Simulation summary

compound  space group  system  theory  remark  result
WAsBr  -  sheet, both in-plane lattice constants changed by +0.5%  HSE06@PBE  -  calculated smallest direct gap 1.455 eV
orthorhombic MgHg2O3  Cmc2_1, orthorhombic  -  PBEsol  -  energy of formation -1.06 eV per atom
rhombohedral PbCdSeTe  R3m, rhombohedral  under uniaxial strain of -0.8% in the [0001] direction  r²SCAN  -  calculated smallest direct gap 1.167 eV
tetragonal Fe2PtMn9  P4/mmm, tetragonal  -  SevenNet-0 (machine-learned potential)  -  volume 11.3 Å³ per atom
CaMgOS  Cm  -  PBE  doubtful: it includes the strain energy of another functional's geometry  energy of formation -2.14 eV per atom
hexagonal Na2LiSbO4  P-6m2, hexagonal  (0001) biaxial strain, ε∥ = +1%, ε⊥ = 0  PBE  -  energy relative to the unstrained cell 1.461 meV/atom; mean in-plane stress, positive in tension 1.772 GPa
rhombohedral Bi2RuFeO6  R3, rhombohedral  +1.2% biaxial strain parallel to (0001)  MACE-MPA-0 (machine-learned potential)  not the ground state  energy relative to the unstrained cell -1.828 meV/atom; mean in-plane stress, positive in tension 0.709 GPa
monoclinic Hf5NbN6  P2/m, monoclinic  -  PET-OMat-S (machine-learned potential)  -  energy of formation -1.68 eV per atom
tetragonal Mn2GaAlIn2  P4mm, tetragonal  -  MACE-MPA-0 (machine-learned potential)  not the ground state  shear modulus (Hill average) 26.41 GPa; Young's modulus (Hill average) 69.70 GPa; elastic constant C11 102.8 GPa; elastic constant C12 40.63 GPa; elastic constant C13 40.47 GPa; elastic constant C33 133.7 GPa
monoclinic Ga4Al2P5As  Cm, monoclinic  -2% biaxial strain parallel to (001)  HSE06@PBE  -  calculated band gap 1.97 eV
tetragonal Pb2ZrTiO6  P4/mmm, tetragonal  external pressure of 5 GPa  LDA  -  calculated smallest direct gap 2.214 eV
ZrGeSi  Fdd2  at 1.5 GPa  PBE  -  density of states within about 0.2 eV of the Fermi level 0.327 states/eV per atom